Calculated properties

| formula | case | method | remark | result |
|---|---|---|---|---|
| α-cristobalite SiO<sub>2</sub>(101) surface with 4.9 single silanol groups per nm² | N atom (in C6H16MoN3; bonded to C and Mo) of the adsorbed product of the step O-Mo(NtBu)2(NMe2)* → O-Mo(NtBu)(NMe2)(NH)* + Me2C=CH2 (earlier: Mo(NtBu)2(NMe2)2 binds at O-H and loses NMe2 as HNMe2), adsorbed at an areal density of 0.61/nm² | r2SCAN ΔSCF on r2SCAN+rVV10 geometries | its lab check passed, but had no case like this; the product may have lower forms | N 1s core-level binding energy (CLBE, from the surface's pre-adsorption vacuum level, aligned to one measured peak) 403.20 eV |
| a-Si<sub>3</sub>N<sub>4</sub> with 4.3 NH<sub>2</sub> sites and 4.3 NH sites per nm² of surface | surface N atom (bonded to 2 H and Si, and to Hf of the adsorbate; 0.1 Å above the adsorbate-free surface's top heavy atom) beside intact adsorbed HfF4, adsorbed at an areal density of 0.86/nm² | r2SCAN ΔSCF on r2SCAN+rVV10 geometries | its lab check passed, but had no case like this; one small patch, and a learned potential made the glass; the surface is metastable, as it has a lower form | N 1s core-level binding energy (CLBE, from the surface's pre-adsorption vacuum level, aligned to one measured peak) 403.50 eV; ΔBE(N 1s) vs. the substrate peak 2.48 eV; initial-state contribution to the substrate-referenced nitrogen 1s binding-energy shift 1.62 eV; ΔBE_final(N 1s) vs. substrate peak 0.86 eV |